Calculated properties

We ran r²SCAN on a pair made of a substitutional yttrium impurity at the aluminum site and a substitutional nitrogen impurity at the oxygen site in sapphire (aluminum(III) oxide) (charge +1, atom: Y with 9 O at 2.08 to 3.07 Å and 1 N at 2.19 Å, part of the defect) and found that its Bader charge of Y (ground state) is 2.16 e.

When rutile GeO$_{2}$ (P42/mnm) containing 1.5×10²¹ cm⁻³ substitutional H on O sites (2.08% site fraction) (periodic array of neutral dopants, at the undoped r2SCAN lattice, no spin-orbit coupling) is calculated with HSE06 on r2SCAN geometries (remark: not checked against measurements; the Fermi level is uncertain), the Fermi level above the conduction band edge is 0.898 eV.

When the short-circuited W(110)/Pca2_1-HfO$_{2}$(001)/W(110) heterostructure (8 cation planes thick, bcc W strained to fit the film, abrupt single-domain model, polarization counted from cubic fluorite, with 1/2 O removed for each outermost cation at its top interface, polarized away from the top interface) is calculated with PBEsol with a finer k-mesh on r2SCAN+rVV10 geometries (remark: not checked against measurements; includes any change in the interface's reconstruction), the energy change from the stoichiometric interface (relative to O2 at 0 K, uncorrected) is 4.20 eV per O removed.

When the adsorbed product of the step O-H* + Si2Cl6 → O-Si(SiCl3)Cl2* + HCl (SiCl3 = trichlorosilyl) on α-quartz SiO2(0001) with 9.7 geminal silanols per nm² (coverage 0.70 per nm²) is calculated with r2SCAN on r2SCAN+rVV10 geometries (remark: the product may have lower forms), the shift of the vacuum level by the adsorbate (relative to the adsorbate-free surface) is -0.02 eV.